Computed values

Task: estimate the PBEsol result for monoclinic ordered Zr0.25Ti0.75Se2 (#8).
Answer: energy of formation -1.09 eV/atom

Task: estimate the PBEsol result for orthorhombic Ga3AlBP5 (#44).
Answer: energy of formation -0.30 eV/atom

Q: What does HSE06 give for tetragonal Cd2PbS2Te (#119)?
A: The energy of formation is -0.54 eV/atom.

Task: estimate the rev-vdW-DF2 result for monoclinic ordered Ba0.375Sr0.625Si2 (#6) (remark: doubtful: it includes the strain energy of another functional's geometry).
Answer: energy of formation -0.29 eV/atom